Computed values

Within r²SCAN with HSE06's shift, amorphous (ZnO)0.702(In2O3)0.155(SnO2)0.107(Ga2O3)0.036 (remark: a learned potential made the glass) is found to have a real part of the refractive index at 633 nm of 2.120.
Within r²SCAN with HSE06's shift, amorphous (SnO2)0.507(Al2O3)0.239(In2O3)0.149(Ga2O3)0.104 (remark: a learned potential made the glass) is found to have a real part of the refractive index at 633 nm of 1.940.
Within r²SCAN with HSE06's shift, amorphous Ga87Sn13 oxide (remark: a learned potential made the glass) is found to have a real part of the refractive index at 633 nm of 1.923.
amorphous (ZnO)0.487(In2O3)0.131(SnO2)0.262(Al2O3)0.119 was studied in r²SCAN with HSE06's shift (remark: a learned potential made the glass), where its real part of the refractive index at 633 nm equals 1.985.
Within r²SCAN with HSE06's shift, amorphous (In2O3)0.362(ZnO)0.462(Ga2O3)0.177 (remark: a learned potential made the glass) is found to have a real part of the refractive index at 633 nm of 2.069.
Within r²SCAN with HSE06's shift, amorphous Si37C29H34 (at.%, ρ = 2.131 g/cm³) (remark: a learned potential made the glass; this method failed a lab check: refractive index) is found to have a real part of the refractive index at 633 nm of 2.332.
Within r²SCAN with HSE06's shift, amorphous (In2O3)0.471(SnO2)0.529 (remark: a learned potential made the glass) is found to have a real part of the refractive index at 633 nm of 2.121.
Within r²SCAN with HSE06's shift, amorphous (ZnO)0.71(Ga2O3)0.206(In2O3)0.084 (remark: a learned potential made the glass) is found to have a real part of the refractive index at 633 nm of 2.013.